Simulation summary

crystal  symmetry  functional  result
K2PaBr6  P21/c  r2SCAN+rVV10 shifted to the HSE06 gap  long-wavelength refractive index 1.73; electronic part of the relative permittivity (εel) 2.98; index of refraction at 589 nm 1.75; zero-frequency electronic birefringence Δn(0) 0.010; birefringence value (Δn) at λ = 589 nm 0.011; Abbe's number 39
Hf1 Ni1 Pd1 Sn1  #216  r²SCAN  heat of formation -0.55 eV atom⁻¹
tetragonal Na3PO4  -  HSE06  calculated Eg (direct) 6.18 eV; calculated band-gap energy (incl. SOC) 6.18 eV
Ag2 La3 Pd4  #12  r²SCAN  11 component of the elastic stiffness tensor in Voigt notation 88.7 GPa; 12 component of the elastic stiffness tensor in Voigt notation 87.8 GPa; 13 component of the elastic stiffness tensor in Voigt notation 61.0 GPa; 22 component of the elastic stiffness tensor in Voigt notation 114 GPa; 23 component of the elastic stiffness tensor in Voigt notation 61.1 GPa; 33 component of the elastic stiffness tensor in Voigt notation 90.2 GPa